We ran HSE on a F–Si defect pair (F_i–Si_Ga) in IGZO (InGaZnO4) (#10) (ordered cation arrangement, net magnetization 1 μB (q = +1), 0 μB (q = 0), local-minimum rather than ground-state structure for q = 0) (remark: the same atoms are lower as another defect; one vibration describes it poorly; from an extrapolated curve; such barriers missed their lab check, and real ones can be far lower) and found that its Eb (Marcus), electron capture, q = +1 is 0.11 eV, its classical hole capture barrier at charge 0 from the configuration coordinate diagram is 0.11 eV and its Marcus-theory energy barrier to hole capture, initial charge 0 is 0.14 eV.